DFT results

* Rh(cyclo[CH2CHCHCHCHCH])(EtCp) adsorbed on Rh(111): rev-vdW-DF2 shortest bond from adsorbate Rh to surface Rh 2.46 Å, shortest bond from adsorbate C to surface Rh 2.14 Å, longest C-C bond length within the adsorbate 1.52 Å, longest Rh-C bond length within the adsorbate 2.41 Å, Rh-H bond length within the adsorbate 1.95 Å, C-H bond length within the adsorbate 1.15 Å